Compound	Symmetry	Functional	Energy of formation [eV per atom]
K6NiO8Si2	P-1	r2SCAN+U	-2.3